Computed values

Within r²SCAN+rVV10, Mn2SiTe4 (space group Pccm) is found to have a magnetic moment per atom of 0.00 μ_B/atom.
Within r2SCAN meta-GGA, W3Mn3C (space group Fd-3m) is found to have a magnetic moment per atom of 0.44 μ_B/atom.